Calculated properties

Hf4SiC2 (space group Cmcm) / r²SCAN / room-temperature resistivity 34.2 micro-ohm cm
rhombohedral trinickel disulfide / r²SCAN / room-temperature resistivity 18.2 micro-ohm cm
Hf6N5 (space group C2/m) / r²SCAN / room-temperature resistivity 39.8 micro-ohm cm
Sc3ZnGa3 (space group Cmcm) / r²SCAN / room-temperature resistivity 72.3 micro-ohm cm
Ca2ScPt7P3 (space group I-4m2) / GGA-PBEsol / room-temperature resistivity 52.3 micro-ohm cm
MgRu2Sb (space group Fm-3m) / r²SCAN / room-temperature resistivity 4.3 micro-ohm cm
Pt5InP (space group P4/mmm) / r²SCAN / room-temperature resistivity 17.0 micro-ohm cm
TiIrSi (space group Pnma) / r²SCAN / room-temperature resistivity 157.5 micro-ohm cm
TiNb4Se2S2 (space group C2/m) / r²SCAN / room-temperature resistivity 88.4 micro-ohm cm
Sc2Cd3In3 (space group Pmmm) / r²SCAN / room-temperature resistivity 13.5 micro-ohm cm
Ho3S4 (space group Cmmm) / r²SCAN / room-temperature resistivity 25.0 micro-ohm cm
Tb5AsSe5 (space group C2/m) / r²SCAN / room-temperature resistivity 28.1 micro-ohm cm
Zr4N5 (space group C2/m) / GGA-PBEsol / room-temperature resistivity 70.4 micro-ohm cm
ScCuGa5 (space group P4/mmm) / r²SCAN / room-temperature resistivity 17.9 micro-ohm cm
TiVC2 (space group R-3m) / r²SCAN / room-temperature resistivity 27.6 micro-ohm cm
Lu3CO2 (space group C2/c) / r²SCAN / room-temperature resistivity 15.4 micro-ohm cm